DFT results

We ran PBEsol+DMFT on SnFeMn in Pnma and found that its maximum PM-phase persistent d-shell moment is 2.892 Bohr magnetons and its maximum short-time (τ = 0) d-shell moment is 3.197 Bohr magnetons.
We ran r²SCAN on CO₂ in Fm3̄m and found that its DOS near EF (about ±0.2 eV) is 0.640 states/eV per atom, its mean Fermi speed is 4.095 10⁵ m/s and its energy relative to the Cc phase is 3315 meV/atom.
We ran GGA-PBEsol on PdRh₆Co in P4/mmm and found that its longitudinal acoustic velocity (polycrystalline average) is 6.097 km/s, its vt (polycrystal) is 3.374 km/s and its Debye temperature (elastic) is 472.1 K.
When GaMnPdHf in F4̄3m is calculated with MACE-MPA-0 (machine-learned potential), the bulk modulus K is 113 GPa.
When Ni2In-type SrF₂ in P6₃/mmc (at 6 GPa) is calculated with HSE06+BSE, the median optical transition energy is 12.53 eV.
When CsO₂Cl in Cmcm (-1.5% biaxial strain in the (100) plane) is calculated with PET-OMat-S (machine-learned potential), the volume is 24.4 Å^3/atom.
When BaGa2P2O7 in R32 is calculated with HSE (remark: doubtful: the cell's symmetry or starting geometry may have kept it from a lower structure), the heat of formation is -2.12 eV atom⁻¹.
We ran GGA-PBEsol on Zr₂WHfSi₄ in Pmm2 (remark: without LO-TO splitting) and found that its highest Γ-point phonon frequency is 387 cm-1.
When C₆H₁₀O₆ in C2 (at 4 GPa) is calculated with HSE06+D3, the computed bandgap energy is 5.86 eV.
When pyrite-type PbO₂ (+1% biaxial strain in the (001) plane) is calculated with GGA-PBEsol, the strain energy Es is 1.391 meV/atom and the mean biaxial stress (tension positive) is 1.948 GPa.
When IrBa₃O₆ in C2/m is calculated with SCAN (remark: doubtful: it includes the strain energy of another functional's geometry), the heat of formation is -2.21 eV atom⁻¹.
We ran r²SCAN+rVV10 on Zr4N3 in Cmmm and found that its DOS near EF (about ±0.2 eV) is 0.388 states/eV per atom.
We ran r²SCAN on Al₄CuCo₃ in P4/mmm (+2.4% uniaxial strain along [100], other dimensions held) and found that its DOS near EF (about ±0.2 eV) is 0.404 states/eV per atom and its axial stress under uniaxial loading (tensile positive) is 6.644 GPa.
We ran GGA-PBEsol on Pb5CdSe3S3 in P4/mmm and found that its C44 is 15.81 GPa, its isotropic Poisson ratio (VRH) is 0.280, its longitudinal acoustic velocity (polycrystalline average) is 3.473 km/s, its vt (polycrystal) is 1.919 km/s and its Debye temperature (elastic) is 214.3 K.
When Al2B3N5 in I-4m2 is calculated with revTPSS, the computed minimum direct band gap is 3.205 eV.
When ordered Zn₀.₅Cd₀.₅Se₂ in P2₁/c is calculated with BLYP, the harmonic mean of the directional hole effective masses is 0.533 mₑ.